formula	space group	system	theory	remark	result
Ba2La2O2SeS2	C2/m	-	DFT-PBEsol	-	incompressibility 39 GPa
cubic Cd4LaY	F-43m	-	HSE03	-	incompressibility 55 GPa
orthorhombic TaW3	Immm	(001) in-plane biaxial strain of +2%	HISS	-	near-Fermi-level density of states (DOS, window half-width ≈ 0.2 eV) 0.286 states/eV per atom; mean magnitude of the group velocity on the Fermi surface 8.090 10⁵ m/s; strain energy Es 19.40 meV atom⁻¹; mean in-plane stress σ∥ (positive = tensile) 9.073 GPa
Ba2SrB2O6	R-3m	-	PET-OMAD-S (machine-learned potential)	-	incompressibility 80 GPa
SnPb3F4Br4	Cm	-	rVV10	-	Sn–neighbour distance averaged over the 3 closest atoms 2.300 Å; Pb–neighbour distance averaged over the 3 closest atoms 2.462 Å
monoclinic ordered V5In0.5Ga0.5	C2/m	(100) in-plane biaxial strain of -1%	DFT-HSE06	-	mean atomic volume 13.6 Å³/atom
orthorhombic BaYPd2Al4	Amm2	-	BEEF-vdW	-	computed band gap 0.00 eV
orthorhombic ScZn2GaAl	Imm2	-	DFT-PBEsol	-	mean atomic volume 16.6 Å³/atom
Pt7Ni2	P-31m	at 5 GPa	DFT-r2SCAN	without LO-TO splitting	highest-frequency Γ mode without LO–TO splitting 212 cm^-1
half-Heusler titanium nickel tin	-	-	DFT-PBEsol	-	ΔHf -0.59 eV atom⁻¹
rhombohedral CaLaPTe	R3m	-	DFT-PBEsol	-	orientationally averaged effective hole mass (harmonic average) 0.358 m_e; Hill shear modulus 32.77 GPa; polycrystalline Young's modulus (Hill) 81.95 GPa; C11 99.55 GPa; C12 30.40 GPa
tetragonal Cu2GaBTe4	I-4	uniaxial [100] strain of -0.5%	DFT-r2SCAN	doubtful	mean electronic dielectric constant ε∞ 11.34; orientationally averaged refractive index in the long-wavelength limit 3.367
Ga2Al2PAs3	Fmm2	-1.5% biaxial strain in the (001) plane	OFR2	-	computed band gap 1.34 eV
triclinic HgGaAlSeTe3	P1	-	LAK	-	computed band gap 1.60 eV
tetragonal NiCu3Al4	P4/mmm	-	DFT-r2SCAN	-	near-Fermi-level density of states (DOS, window half-width ≈ 0.2 eV) 0.217 states/eV per atom
hexagonal ScIn3O6	P-6m2	-	SCAN+rVV10	-	orientationally averaged effective hole mass (harmonic average) 1.599 m_e
trigonal NaTlS	P3m1	-	DFT-PBEsol	-	me* 0.22 m_e
BaRu2SiP	I4mm	-	revTPSS	-	near-Fermi-level density of states (DOS, window half-width ≈ 0.2 eV) 0.407 states/eV per atom
BaSrCuAg	F-43m	-	WC	without LO-TO splitting	highest-frequency Γ mode without LO–TO splitting 115 cm^-1
trigonal HfZrRuN3	P3m1	-	DFT-HSE06	-	computed band gap 0.00 eV
monoclinic CsTlIn2Br4	P2/m	-	DFT-r2SCAN	doubtful	orientationally averaged effective hole mass (harmonic average) 1.290 m_e
tetragonal Zn3Sc2Os	P4/mmm	at the lattice parameters of Mg3Sc2Os	DFT-r2SCAN	without LO-TO splitting	highest-frequency Γ mode without LO–TO splitting 264 cm^-1
tetragonal WCo2Ni	P4/mmm	-	r2SCAN+rVV10	-	mean atomic volume 11.3 Å³/atom
rhombohedral ordered In0.75Ga0.25As0.75Sb0.25	R3m	-	DFT-HSE06	-	me* 0.02 m_e